Simulation summary

At the r2SCAN level, Y2Ta2C3 [C2/m] shows a resistivity times mean free path along worst axis of 32.5 ×10⁻¹⁶ Ω m².